Calculated properties

Task: estimate the r2SCAN meta-GGA result for the (100) surface plane of Y3ScAg4 [P4/mmm, #123] (outermost layer half a layer of Ag, subsurface Y3Sc).
Answer: work function 3.72 eV

Task: estimate the r2SCAN meta-GGA result for the (100) surface of Sr2CoAuN [P4/mmm] (ending in SrAu over SrCoN).
Answer: work function 2.65 eV

Q: What does r2SCAN meta-GGA give for the (0001) surface plane of Zr5Ge3 [P63/mcm, #193] (outermost layer Zr3Ge3, subsurface 2 Zr)?
A: The work function is 3.99 eV.

Task: estimate the r2SCAN meta-GGA result for the (101) surface plane of Rh2TiAl [I4/mmm, #139] (outermost layer half a layer of Rh, subsurface Ti).
Answer: work function 4.00 eV

Q: What does r2SCAN meta-GGA give for the (110) surface plane of L21 ScNi2Al (outermost layer ScNi2Al, subsurface ScNi2Al)?
A: The work function is 3.94 eV.

Task: estimate the r2SCAN meta-GGA result for the (100) surface of Ca2MnAlO5 [Ima2] (ending in half a plane of O over Mn).
Answer: work function 4.01 eV

Q: What does r2SCAN meta-GGA give for the (0001) surface plane of Cu2MnTi3S8 [R-3m, #166] (outermost layer half a layer of Mn, subsurface Cu)?
A: The work function is 4.47 eV.

Q: What does r2SCAN meta-GGA give for the (101) surface of Y3C4 [P4/mnc] (ending in Y (out of YC) over C)?
A: The work function is 2.76 eV.